Computed values

cubic PtPdSi [No. 216] / vdW-DF3-opt1 / calculated band gap 0.00 eV
SO2Cl2 [Fdd2], at 1 GPa / rev-vdW-DF2 (remark: doubtful: it relaxed to a cell whose proportions differ from the given one's by over 8%) / calculated band gap 3.58 eV
tetragonal YNbO₄, +2% biaxial strain in the (001) plane / WC / calculated band gap 3.82 eV; vs experiment: unstrained YNbO4 (C2/c): band gap = 4.1 eV
tetragonal Ga₃NAs₂ [No. 119], +0.8% biaxial strain in the (001) plane / PBEsol / calculated band gap 0.00 eV
orthorhombic Y₂TaN₃O [No. 71] / HISS / calculated band gap 1.78 eV
trigonal ZrPtSe₂Te₂ [No. 164] / HSE06+D3(BJ) / calculated band gap 0.00 eV
triclinic C₄H₅F₃O₃ [No. 2], at 4.5 GPa / HSE06+D3 / calculated band gap 6.71 eV
andalusite (Al₂SiO₅), +5.4% shear strain between [100] and [001] / HSE06 / calculated band gap 6.80 eV; vs experiment: unstrained Al2SiO5 (andalusite, Pnnm): band gap = 9.2 eV (300 K, normal-incidence specular reflectance)
rhombohedral TiNi₃ [No. 166] / OFR2 / calculated band gap 0.00 eV
rhombohedral Ti₃ZrS₈ [No. 166] / HSE06+D3(BJ) / calculated band gap 0.78 eV
monoclinic Hf₂ZrSe₄Te₂ [No. 8], at 2 GPa / BEEF-vdW / calculated band gap 0.00 eV
Ca2ZnO3 [P-3m1] / HSE06 / calculated band gap 4.69 eV
monoclinic P₂S₃ [No. 14], on the lattice of As2S3 / HSE06+D3(BJ) / calculated band gap 3.03 eV
tetragonal Y₂Co₅P₂ [No. 123] / HSEsol / calculated band gap 0.00 eV
monoclinic C₄HN₅ [No. 14], +1.6% biaxial strain in the (010) plane / rVV10 / calculated band gap 3.85 eV
hexagonal SnZnSe₂ [No. 186] / GW (G0W0@r2SCAN) / calculated band gap 1.22 eV